1. Sc(Me-amd)Cp adsorbed on Al/Sc-terminated Al3Sc(111), Me-amd: N,N'-dimethylacetamidinate: rev-vdW-DF2 (remark: this method missed its lab check) formation energy relative to Sc(s), CH4(g), NH3(g) and H2(g) 5.70 eV